DFT results

formula	space group	case	functional	remark	result	measured
LaRu2P2	I4/mmm	-	DFT (PBE)	-	calculated band-gap energy 0.00 eV	band gap = 0 eV (a metal, no gap)
PbSnTe2	P4/mmm	(110) surface, 6.4 Å film	LAK	-	VBM depth below vacuum 4.09 eV	-
RhCuAl$_4$	No. 97	neutral copper-site vacancy, 24-atom simulation cell, with respect to the elemental phases	DFT (PBE)	-	formation energy E$_f$ 1.09 eV	-
AlSb(110)	No. 216	d$_{slab}$ = 6.6 Å	SCAN	-	VBM depth below vacuum 5.13 eV	ionisation energy = 5.22 eV (single crystal, (110) face, 2e+17 carriers per cm³, 300 K, p-type, photoemission threshold)
Ni$_2$AgIn	No. 187	-	DFT (LDA)	-	average DOS within approximately ±0.4 eV of the Fermi level 0.727 states/eV per atom	-
Zr2VN3	P-3m1	(10-10) surface, 10.9 Å film	DFT (PBEsol)	doubtful	nearest-neighbor distance averaged over all atoms 2.064 Å; film thickness measured between the outermost atomic centers 9.705 Å; shortest interatomic distance d$_{min}$ 1.857 Å	-
TiTaSi$_2$(010)	No. 187	d$_{slab}$ = 4.4 Å	DFT (PBEsol)	-	work function φ 3.58 eV	-
Ruddlesden–Popper Ba$_3$Zr$_2$O$_7$	-	neutral hydrogen interstitial, 24-atom simulation cell, with respect to the elemental phases	DFT (LDA)	doubtful: it includes the strain energy of another functional's geometry	formation energy E$_f$ 1.46 eV	-
Al$_2$CS	No. 160	-	DFT (PBE)	-	ε(0) 11.2	-
HfMoN$_2$	No. 187	-	DFT (r2SCAN)	-	average DOS within approximately ±0.4 eV of the Fermi level 0.394 states/eV per atom	-
Al$_2$Cu	No. 164	-	r2SCAN+rVV10	-	calculated band-gap energy 0.00 eV	Al2Cu (Al2Cu type, I4/mcm): band gap = 0 eV (a metal, no gap)
AlBP$_2$(100)	No. 12	d$_{slab}$ = 5.9 Å	DFT (r2SCAN)	-	conduction band minimum below the vacuum level 4.83 eV	-